Calculated properties

Q: What does DD-PBE0 on HSE06 geometries give for an arsenic dopant on a silicon site next to a scandium dopant on a silicon site (AsSi–ScSi) in 4H-SiC (No. 186) (4H polytype, charge +1, spin 1/2, on the hexagonal site of Si and the quasi-cubic site of Si, about Cs symmetry, nucleus: As with 4 C at 1.88 to 1.94 Å, part of the defect, 5.11 Å from the atom with the most spin)?
A: The quadrupole coupling eQVzz/h of ⁷⁵As is -20.6 MHz and the net spin on the atom (in its Voronoi cell) is 0.000 electrons.

Task: estimate the PBEsol on HSE06 geometries result for a tungsten interstitial defect (W_i) in zinc-blende GaAs (charge +3, spin 3/2, about Td symmetry, nucleus: As with 4 Ga at 2.45 to 2.47 Å, 6.33 Å from the atom with the most spin, mean of 24 alike).
Answer: quadrupole coupling eQVzz/h of ⁷⁵As 11.5 MHz and net spin on the atom (in its Voronoi cell) 0.004 electrons